Task: estimate the r²SCAN+rVV10 result for the (130) surface of Rb2SnAs2 [Ibam] (ending in Rb over half a plane of As and As).
Answer: outer atoms move out from slab middle (Rb) -0.04 Å

Q: What does r²SCAN give for monoclinic Pb2(SO4)F2 (20-1) [C2/c] (O2F-terminated, with Pb beneath)?
A: The outer atoms move out from slab middle (F) is -0.28 Å.

Q: What does r²SCAN give for α-MnAs (0001) (terminated by a half layer of As, with Mn beneath)?
A: The outer atoms move out from slab middle (As) is -0.02 Å.

Q: What does r²SCAN give for monoclinic Ca2B2O5 (001) [P21/c] (O-terminated, with Ca beneath)?
A: The outer atoms move out from slab middle (O) is -0.41 Å.

Q: What does r²SCAN give for tetragonal barium palladium silver antimonide Ba2Pd4AgSb3 (112) [P-4m2] (PdSb-terminated, with Ba2Pd2AgSb beneath)?
A: The outer atoms move out from slab middle (Pd) is -0.46 Å and the outer atoms move out from slab middle (Sb) is -0.05 Å.

Task: estimate the r²SCAN result for the (110) surface of V5Si3 [I4/mcm] (ending in half a plane of Si over 2 V).
Answer: outer atoms move out from slab middle (Si) 0.01 Å

Q: What does r²SCAN give for the (001) surface of ZnPdGaO4 [C2/m] (ending in half a plane of Ga over Zn)?
A: The outer atoms move out from slab middle (Ga) is 0.27 Å.

Task: estimate the r²SCAN result for orthorhombic lanthanum aluminum oxide LaAlO3 (121) [Imma] (terminated by 2 O, with O beneath).
Answer: outer atoms move out from slab middle (O) -0.22 Å

Q: What does r²SCAN give for rhombohedral AgAsSe2 (11-20) [R-3m] (AgAsSe2-terminated, with AgAsSe2 beneath)?
A: The outer atoms move out from slab middle (Ag) is -0.20 Å, the outer atoms move out from slab middle (As) is -0.20 Å and the outer atoms move out from slab middle (Se) is -0.01 Å.

Q: What does r²SCAN give for the (10-12) surface of YbAl2Ge2 [P-3m1] (ending in Ge over Al)?
A: The outer atoms move out from slab middle (Ge) is 0.01 Å.

Task: estimate the r²SCAN+rVV10 result for monoclinic gadolinium manganese iodide Gd3MnI3 (100) [P21/m] (I-terminated, with I and Gd beneath).
Answer: outer atoms move out from slab middle (I) 0.11 Å

Q: What does r²SCAN give for rhombohedral scandium hafnium nitride ScHf4N5 (10-11) [R-3m] (terminated by a half layer of Sc, with N beneath)?
A: The outer atoms move out from slab middle (Sc) is -0.15 Å.

Task: estimate the r²SCAN result for orthorhombic bismuth copper oxide BiCuO3 (011) [Pnma] (terminated by a half layer of O, with a half layer of Cu, a half layer of O and Bi beneath).
Answer: outer atoms move out from slab middle (O) -0.22 Å

Q: What does r²SCAN give for cubic lanthanum rhodium boride La2Rh6B (110) [Fm-3m] (terminated by a half layer of Rh, with La2Rh2B beneath)?
A: The outer atoms move out from slab middle (Rh) is -0.33 Å.

Q: What does r²SCAN give for tetragonal V5SiC2 (101) [I4/mcm] (terminated by a half layer of V, with V and C beneath)?
A: The outer atoms move out from slab middle (V) is -0.16 Å.

Q: What does r²SCAN give for orthorhombic yttrium cobalt germanide YCoGe2 (001) [Cmcm] (YCoGe2-terminated, with YCoGe2 beneath)?
A: The outer atoms move out from slab middle (Y) is -0.21 Å and the outer atoms move out from slab middle (Co) is 0.00 Å.